DFT results

trigonal Ba1 La1 Pd2 Sb2 (space group P3̄m1)
functional: optB88-vdW
remark: doubtful
electronic density of states near the Fermi level (within about 0.4 eV): 0.458 states/eV per atom

monoclinic Cd8 Mg2 S6 Se1 Te3 (space group Pm)
functional: revM06
calculated energy band gap: 2.68 eV